1. C-type Lu2Si2O7: r2SCAN formation energy -3.48 eV per atom
2. L12 NbZn3 (space group Pm-3m, cubic): PBEsol shear modulus 83 GPa, Young's modulus 207 GPa